[HSE06-D3(BJ)//r²SCAN+rVV10] amorphous SiO2 with 4.1 F per nm², reaction F* + RuO4 → RuO4F* (bound by one of its O in the place of that F), 1.45 nm² cell (remark: r2SCAN+rVV10 missed its lab check on barriers; one patch of a glass that a learned potential made; the saddle may be that of another motion; the slab has a lower form): activation barrier (from the adsorbed state) = 1.75 eV, transition-state energy (relative to the separated reactants) = 1.14 eV
[rev-vdW-DF2//r²SCAN+rVV10] Si(111), with one H on each top Si atom, etch step (*Si)GeBr3 + Br(g) → *Si• + GeBr4(g) (Br• breaking the last Ge-Si back bond, from the Ge side), 1.15 nm² cell (remark: r2SCAN+rVV10 missed its lab check on barriers; a barrierless path may exist; semilocal DFT tends to lower or remove radicals' barriers; the saddle covers only a later part of the step): activation barrier (from the adsorbed state) = 0.16 eV, overall barrier (largest rise from any state to a later one, desorption included) = 0.39 eV
[HSE06-D3(BJ)//r²SCAN+rVV10] β-Si3N4(0001) with 6.0 NH2 and 6.0 NH per nm², etch step (*N)2(*NH)SiF + H2S(g) → (*N)2SiF(SH)···*NH2 (H2S adding across the Si-N back bond (to *NH)), 1.50 nm² cell (remark: r2SCAN+rVV10 missed its lab check on barriers): activation barrier (from the adsorbed state) = 1.34 eV, transition-state energy (relative to the separated reactants) = 1.01 eV, reverse barrier (from an intermediate) = 0.73 eV, overall barrier (largest rise from any state to a later one) = 1.34 eV
[r²SCAN+rVV10] otherwise H-terminated Si(001)-(2×1), reaction SiH3CH3(g) → SiH3* + CH3* (dissociative adsorption) at the two atoms of one dimer (bare Ge and bare Ge), 2.36 nm² supercell (remark: this method missed its lab check on barriers): activation barrier (from the adsorbed state) = 1.49 eV, transition-state energy (relative to the separated reactants) = 1.01 eV, reverse barrier = 2.74 eV, overall barrier (largest rise from any state to a later one) = 1.49 eV
[rev-vdW-DF2//r²SCAN+rVV10] bare (100) face of TiN, reaction Ru(tmm)(CO)3 → Ru(tmm)(CO)2* + CO* (Ru(tmm)(CO)3 = tricarbonyl(trimethylenemethane)ruthenium) at a full inhibitor layer of N,N-dimethylaniline (bound by PhNMe2 → C8H10N* + ½ H2; 2.2 per nm²), surface cell area 1.78 nm² (remark: not checked against measurements; its electronic state is in doubt): activation barrier (from the adsorbed state) = 2.16 eV
[rev-vdW-DF2//r²SCAN+rVV10] F-covered amorphous HfO2 (6.7 F atoms/nm²), etch step *HfF4 + *O + HF(g) + HF(g) → *HfF4-F + *O-H + HF(g) (HF splitting its H-F bond over HfF4 and O, with a second HF as the proton's relay), bonded neighbors of one Hf in the initial state: O (1.96, 2.03, 2.03 Å), F (2.16, 2.18, 2.25, 2.43 Å), lateral cell area 1.19 nm² (remark: not checked against measurements; a barrierless path may exist; a higher saddle may lie on the way; one patch of a glass that a learned potential made; one site of one small amorphous model; the saddle covers only a later part of the step; the saddle may be that of another motion; the surface is metastable, as it has a lower form): activation barrier (from the start of the path) = 0.53 eV, transition-state energy (relative to the separated reactants) = -1.44 eV